Simulation summary

Within HSEsol, ordered Mg0.5Cd0.5O (space group R-3m, #166) (remark: without LO-TO splitting) is found to have a highest phonon wavenumber at q = 0 (without LO–TO splitting) of 532 1/cm.
Within HSE06, HgC4F6 (space group P-1, #2) is found to have a calculated minimum direct band gap of 5.24 eV.